According to r2SCAN meta-GGA, CoP₄ [P2₁/c] has a calculated band gap of 0.00 eV.

At the r2SCAN+rVV10 level, CdKCs₃Se₃ [P31c] shows a formation energy of -1.20 eV/atom.